Computed values

[GGA-PBEsol] lithium peroxide (LiO) (space group No. 12): lowest zone-centre optic mode frequency (negative when imaginary) = 215.9 1/cm
[HSE03+SOC] FrLuO2 (space group No. 194): lowest zone-centre optic mode frequency (negative when imaginary) = 31.67 1/cm